Computed values

## In$_2$SnTe (space group #122)
SevenNet-0 (machine-learned potential) results
modulus of rigidity (Hill average): 9.71 GPa
Young's modulus (Voigt–Reuss–Hill average): 26.78 GPa
C$_{11}$: 47.21 GPa
C$_{12}$: 33.76 GPa
C$_{13}$: 30.93 GPa
C$_{33}$: 44.44 GPa

## Ir$_2$PdCd$_3$ (space group #65)
HSE06 results
formation energy per atom: -0.02 eV atom⁻¹

## CsMg$_4$PAs$_2$ (space group #123), P = 4.5 GPa
HSE06 results
volume: 23.4 Å³ per atom

## L12 MnNi$_3$ (space group #221), +2% uniaxial deformation along [110]
HSE06 results
remark: without LO-TO splitting
top zone-centre optical mode: 289 1/cm